Calculated properties

According to r2SCAN, Y3Rh2Sn3 in P-62m has an imaginary dielectric function ε_2 (interband only) at 0.5 eV of 67, an imaginary dielectric function ε_2 (interband only) at 0.75 eV of 55, an imaginary dielectric function ε_2 (interband only) at 1 eV of 39, an imaginary dielectric function ε_2 (interband only) at 1.25 eV of 30, an imaginary dielectric function ε_2 (interband only) at 1.5 eV of 25 and an imaginary dielectric function ε_2 (interband only) at 2 eV of 15. According to r2SCAN, monoclinic BaAg3As2 in No. 12 has an imaginary dielectric function ε_2 (interband only) at 3 eV of 12 and an imaginary dielectric function ε_2 (interband only) at 5 eV of 8.0. At the r2SCAN level, Mg2Ni3In in P63/mmc shows an imaginary dielectric function ε_2 (interband only) at 3 eV of 12 and an imaginary dielectric function ε_2 (interband only) at 5 eV of 5.5. At the r2SCAN level, orthorhombic Ca2ZnGa3 in No. 69 shows an imaginary dielectric function ε_2 (interband only) at 3 eV of 8.6 and an imaginary dielectric function ε_2 (interband only) at 5 eV of 5.1. At the r2SCAN level, cubic Ir3Sn7 in No. 229 shows an imaginary dielectric function ε_2 (interband only) at 0.5 eV of 16, an imaginary dielectric function ε_2 (interband only) at 0.75 eV of 14, an imaginary dielectric function ε_2 (interband only) at 1 eV of 21, an imaginary dielectric function ε_2 (interband only) at 1.25 eV of 28, an imaginary dielectric function ε_2 (interband only) at 1.5 eV of 24 and an imaginary dielectric function ε_2 (interband only) at 2 eV of 20. According to r2SCAN, orthorhombic TiMoAuAl in No. 47 has an imaginary dielectric function ε_2 (interband only) at 0.5 eV of 50, an imaginary dielectric function ε_2 (interband only) at 0.75 eV of 36, an imaginary dielectric function ε_2 (interband only) at 1 eV of 39, an imaginary dielectric function ε_2 (interband only) at 1.25 eV of 47, an imaginary dielectric function ε_2 (interband only) at 1.5 eV of 36 and an imaginary dielectric function ε_2 (interband only) at 2 eV of 18. At the r2SCAN level, orthorhombic CaPd2Zn3 in No. 63 shows an imaginary dielectric function ε_2 (interband only) at 0.5 eV of 108, an imaginary dielectric function ε_2 (interband only) at 0.75 eV of 51, an imaginary dielectric function ε_2 (interband only) at 1 eV of 31, an imaginary dielectric function ε_2 (interband only) at 1.25 eV of 22, an imaginary dielectric function ε_2 (interband only) at 1.5 eV of 15 and an imaginary dielectric function ε_2 (interband only) at 2 eV of 11. At the r2SCAN level, tetragonal WNi9Ga2 in No. 123 shows an imaginary dielectric function ε_2 (interband only) at 0.5 eV of 52, an imaginary dielectric function ε_2 (interband only) at 0.75 eV of 57, an imaginary dielectric function ε_2 (interband only) at 1 eV of 67, an imaginary dielectric function ε_2 (interband only) at 1.25 eV of 72, an imaginary dielectric function ε_2 (interband only) at 1.5 eV of 52 and an imaginary dielectric function ε_2 (interband only) at 2 eV of 29. At the r2SCAN+rVV10 level, monoclinic Ba2InBiP in No. 11 shows an imaginary dielectric function ε_2 (interband only) at 0.5 eV of 2.8, an imaginary dielectric function ε_2 (interband only) at 0.75 eV of 4.7, an imaginary dielectric function ε_2 (interband only) at 1 eV of 5.4, an imaginary dielectric function ε_2 (interband only) at 1.25 eV of 4.0, an imaginary dielectric function ε_2 (interband only) at 1.5 eV of 9.0 and an imaginary dielectric function ε_2 (interband only) at 2 eV of 7.8. At the r2SCAN+rVV10 level, tetragonal Ba2AuBi5 in No. 107 shows an imaginary dielectric function ε_2 (interband only) at 3 eV of 8.1 and an imaginary dielectric function ε_2 (interband only) at 5 eV of 5.6. According to r2SCAN, rhombohedral SrNiCu2 in No. 166 has an imaginary dielectric function ε_2 (interband only) at 0.5 eV of 32, an imaginary dielectric function ε_2 (interband only) at 0.75 eV of 15, an imaginary dielectric function ε_2 (interband only) at 1 eV of 18, an imaginary dielectric function ε_2 (interband only) at 1.25 eV of 16, an imaginary dielectric function ε_2 (interband only) at 1.5 eV of 14 and an imaginary dielectric function ε_2 (interband only) at 2 eV of 13. At the r2SCAN level, orthorhombic Ag7O8(NO3) in No. 42 shows an imaginary dielectric function ε_2 (interband only) at 3 eV of 4.9 and an imaginary dielectric function ε_2 (interband only) at 5 eV of 1.5.